First-principles data

Mn₅Si (P4/mmm) / r2SCAN / 3d-projected electron count per Mn site in the occupied bands 5.7 / E_F-referenced center of mass of the occupied Mn 3d partial DOS -3.04 eV / 3p-projected electron count per Si site in the occupied bands 3.0 / E_F-referenced center of mass of the occupied Si 3p partial DOS -5.20 eV
Bi₂Ru₃Zr₂ (R3m) / r2SCAN / 6p-projected electron count per Bi site in the occupied bands 3.3 / bismuth 6p band centre (filled states only, valence band top at zero) -4.28 eV
Ga₃ZnZr₄ (Pmm2) / r2SCAN / 4p-projected electron count per Ga site in the occupied bands 2.5 / E_F-referenced center of mass of the occupied Ga 4p partial DOS -2.21 eV
Bi₂La₂Ca (P4/mbm) / r2SCAN+rVV10 / 6p-projected electron count per Bi site in the occupied bands 3.9 / E_F-referenced center of mass of the occupied Bi 6p partial DOS -2.40 eV
TcH3C2O2Cl2 (P-1) / r2SCAN+rVV10 / 2p-projected electron count per O site in the occupied bands 4.6 / oxygen 2p band centre (filled states only, valence band top at zero) -4.66 eV / 3p-projected electron count per Cl site in the occupied bands 5.4 / chlorine 3p band centre (filled states only, valence band top at zero) -2.26 eV
Sn₃AgSr₂ (Pmm2) / r2SCAN / 4d-projected electron count per Ag site in the occupied bands 9.8 / E_F-referenced center of mass of the occupied Ag 4d partial DOS -5.15 eV / 5s-projected electron count per Sn site in the occupied bands 1.5 / E_F-referenced center of mass of the occupied Sn 5s partial DOS -7.58 eV / 5p-projected electron count per Sn site in the occupied bands 3.4 / E_F-referenced center of mass of the occupied Sn 5p partial DOS -2.33 eV
RhFe₂Sc₈ (C2/m) / r2SCAN / 3d-projected electron count per Sc site in the occupied bands 1.9 / E_F-referenced center of mass of the occupied Sc 3d partial DOS -1.48 eV / 3d-projected electron count per Fe site in the occupied bands 6.9 / E_F-referenced center of mass of the occupied Fe 3d partial DOS -1.97 eV / 4d-projected electron count per Rh site in the occupied bands 8.5 / E_F-referenced center of mass of the occupied Rh 4d partial DOS -2.79 eV
GaNiCoHf (F4̄3m) / r2SCAN / 5d-projected electron count per Hf site in the occupied bands 3.3 / E_F-referenced center of mass of the occupied Hf 5d partial DOS -3.01 eV / 3d-projected electron count per Co site in the occupied bands 7.8 / E_F-referenced center of mass of the occupied Co 3d partial DOS -2.46 eV / 3d-projected electron count per Ni site in the occupied bands 8.8 / E_F-referenced center of mass of the occupied Ni 3d partial DOS -2.68 eV
InRhRuSc (F4̄3m) / r2SCAN / 3d-projected electron count per Sc site in the occupied bands 1.7 / E_F-referenced center of mass of the occupied Sc 3d partial DOS -2.06 eV / 4d-projected electron count per Ru site in the occupied bands 7.6 / E_F-referenced center of mass of the occupied Ru 4d partial DOS -1.45 eV / 4d-projected electron count per Rh site in the occupied bands 8.4 / E_F-referenced center of mass of the occupied Rh 4d partial DOS -2.15 eV
ZnPbO₂ (Pmn2₁) / r2SCAN+rVV10 / 6s-projected electron count per Pb site in the occupied bands 1.7 / lead 6s band centre (filled states only, valence band top at zero) -5.87 eV / 6p-projected electron count per Pb site in the occupied bands 1.2 / lead 6p band centre (filled states only, valence band top at zero) -2.63 eV / 3d-projected electron count per Zn site in the occupied bands 9.9 / zinc 3d band centre (filled states only, valence band top at zero) -4.73 eV
Mg2CrPd8 (C2/m) / r2SCAN / 3d-projected electron count per Cr site in the occupied bands 4.8 / E_F-referenced center of mass of the occupied Cr 3d partial DOS -1.65 eV / 4d-projected electron count per Pd site in the occupied bands 9.4 / E_F-referenced center of mass of the occupied Pd 4d partial DOS -2.59 eV
Mg16HfAl12 (R3m) / r2SCAN / 5d-projected electron count per Hf site in the occupied bands 3.5 / E_F-referenced center of mass of the occupied Hf 5d partial DOS -2.02 eV / 3p-projected electron count per Al site in the occupied bands 3.0 / E_F-referenced center of mass of the occupied Al 3p partial DOS -3.33 eV